Crystal; Space group; Case; Functional; ¹⁴N NQCC [MHz]; Integrated spin magnetization in the atom's Voronoi volume [electrons]
beta-Si3N4; P63/m; vacancy of N next to a vacancy of Si, charge 0, spin 1/2, on the N site with 3 Si at a mean 1.73 Å, about Cs symmetry, nucleus: N with 3 Si at 1.70 to 1.75 Å, 2.7 Å from the atom with the most spin, mean of 2 alike; r²SCAN on HSE06 geometries; -2.18; 0.047